compound	case	functional	remark	bond-averaged H-N ICOHP for added H atoms with N coordination number 1 [eV]	ICOBI-derived mean bond order of H–N bonds formed by added H having 1 N in the first coordination shell
restructured a-Si3N4 bearing F and NH, with 6.9 HF nm⁻² adsorbed	1.16 nm² surface cell	r²SCAN+rVV10	a rebuilt layer, which a real surface needn't reach; from a provisional projection; one patch of a glass that a learned potential made	-8.88	0.84
H-adsorbed GaN(10-10) (θ = 18.3 H/nm², initially adsorbate-free surface)	0.99 nm² surface cell	r²SCAN+rVV10	a rebuilt layer, which a real surface needn't reach; from a provisional projection	-8.98	0.85